Computed values

trigonal Ga2Zn2LuSr in #164 by HISS -> density of states N(E) averaged over approximately EF ± 0.2 eV 0.316 states/eV per atom
Ti4AuSiC2 in P-6m2 by HSE06 -> density of states N(E) averaged over approximately EF ± 0.2 eV 0.386 states/eV per atom
YAl2Ga2 in I4/mmm by PBEsol -> density of states N(E) averaged over approximately EF ± 0.2 eV 0.558 states/eV per atom, Drude ħω_p (rms average over x, y and z) 5.860 eV, free-carrier plasma energy in the ab plane 6.293 eV, bare c-axis plasma frequency ωp,c 4.880 eV, direction-averaged ρλ 10.54 10⁻¹⁶ Ω m², basal-plane ρλ 9.805 10⁻¹⁶ Ω m²
hexagonal Ga2Mg in #191 by HSE06 -> density of states N(E) averaged over approximately EF ± 0.2 eV 0.244 states/eV per atom
monoclinic InSbTe4 in #12 by TM -> density of states N(E) averaged over approximately EF ± 0.2 eV 0.572 states/eV per atom
tetragonal AuZr3 in #123 by optB88-vdW -> density of states N(E) averaged over approximately EF ± 0.2 eV 0.762 states/eV per atom, mean magnitude of the group velocity on the Fermi surface 3.061 10⁵ m/s
LiMgCuSn in F-43m by LDA -> density of states N(E) averaged over approximately EF ± 0.2 eV 0.166 states/eV per atom, mean magnitude of the group velocity on the Fermi surface 8.335 10⁵ m/s, isotropic shear modulus μ (Hill approximation) 35.17 GPa, Young's modulus (Voigt–Reuss–Hill average) 90.55 GPa, second-order elastic constant C11 92.13 GPa, second-order elastic constant C12 60.31 GPa
HfRhAu2 in P4/mmm by HISS -> density of states N(E) averaged over approximately EF ± 0.2 eV 0.533 states/eV per atom, mean magnitude of the group velocity on the Fermi surface 4.104 10⁵ m/s, isotropic shear modulus μ (Hill approximation) 53.04 GPa, Young's modulus (Voigt–Reuss–Hill average) 145.9 GPa, second-order elastic constant C11 268.8 GPa, second-order elastic constant C12 145.9 GPa
tetragonal CuMo2Ti3 in #123 by OFR2 -> density of states N(E) averaged over approximately EF ± 0.2 eV 1.108 states/eV per atom
orthorhombic CuRuZr4 in #65, +1% isotropic strain within the (100) plane by AM05 -> density of states N(E) averaged over approximately EF ± 0.2 eV 0.646 states/eV per atom, energy difference ΔE with respect to the unstrained lattice 2.128 meV/atom, avg. in-plane stress (+ = tension) 1.931 GPa
LaScPt2Ge2 in P-3m1 by PBEsol -> density of states N(E) averaged over approximately EF ± 0.2 eV 0.376 states/eV per atom, isotropic shear modulus μ (Hill approximation) 55.95 GPa, Young's modulus (Voigt–Reuss–Hill average) 145.9 GPa, second-order elastic constant C11 247.9 GPa, second-order elastic constant C12 118.8 GPa, second-order elastic constant C13 66.36 GPa
orthorhombic CuAg in #38 by MS-PBEl -> density of states N(E) averaged over approximately EF ± 0.2 eV 0.325 states/eV per atom
monoclinic ordered Zr0.5Ti0.5Te2 in #10, -1.2% isotropic strain within the (100) plane by HSE06+D3(BJ) (remark: doubtful) -> density of states N(E) averaged over approximately EF ± 0.2 eV 0.256 states/eV per atom
tetragonal LaMg3Ca2 in #123 by PBEsol -> density of states N(E) averaged over approximately EF ± 0.2 eV 1.014 states/eV per atom, Drude ħω_p (rms average over x, y and z) 3.007 eV, free-carrier plasma energy in the ab plane 3.258 eV, bare c-axis plasma frequency ωp,c 2.429 eV, direction-averaged ρλ 18.33 10⁻¹⁶ Ω m², basal-plane ρλ 15.74 10⁻¹⁶ Ω m²
trigonal Hf2O in #164, lattice parameters set to Ti2O values by revTPSS -> density of states N(E) averaged over approximately EF ± 0.2 eV 0.217 states/eV per atom, mean magnitude of the group velocity on the Fermi surface 6.573 10⁵ m/s
cubic InZnNiTi in #216 by r2SCAN -> density of states N(E) averaged over approximately EF ± 0.2 eV 0.496 states/eV per atom, mean magnitude of the group velocity on the Fermi surface 4.106 10⁵ m/s, Drude ħω_p (rms average over x, y and z) 4.252 eV, direction-averaged ρλ 12.87 10⁻¹⁶ Ω m²
monoclinic Ag3Au2 in #12 by PBEsol -> density of states N(E) averaged over approximately EF ± 0.2 eV 0.258 states/eV per atom, isotropic shear modulus μ (Hill approximation) 35.54 GPa, Young's modulus (Voigt–Reuss–Hill average) 98.33 GPa, Poisson's ratio νH in the Hill approximation 0.383, polycrystalline longitudinal sound velocity 3.634 km/s, polycrystalline shear wave velocity 1.582 km/s
orthorhombic Ge5Si2C in #35 by r2SCAN -> density of states N(E) averaged over approximately EF ± 0.2 eV 0.053 states/eV per atom
tetragonal NiYSi in #129 by BEEF-vdW -> density of states N(E) averaged over approximately EF ± 0.2 eV 0.917 states/eV per atom
rhombohedral In3S in #166, lattice parameters set to In3Se values by LAK -> density of states N(E) averaged over approximately EF ± 0.2 eV 0.320 states/eV per atom, mean magnitude of the group velocity on the Fermi surface 7.295 10⁵ m/s
monoclinic Ni5V in #12, +0.5% axial strain in the [001] direction by r2SCAN+rVV10 -> density of states N(E) averaged over approximately EF ± 0.2 eV 0.986 states/eV per atom, energy difference ΔE with respect to the unstrained lattice 0.212 meV/atom, tension-positive uniaxial stress 1.277 GPa
Sc2TeSe3 in P-4m2, on the lattice of Y2TeSe3 by r2SCAN -> density of states N(E) averaged over approximately EF ± 0.2 eV 0.236 states/eV per atom
tetragonal CuNiMg4 in #97 by LDA (remark: doubtful) -> density of states N(E) averaged over approximately EF ± 0.2 eV 0.494 states/eV per atom
orthorhombic SnHfTi2 in #63, lattice parameters set to Ti2TaSn values by LDA -> density of states N(E) averaged over approximately EF ± 0.2 eV 0.766 states/eV per atom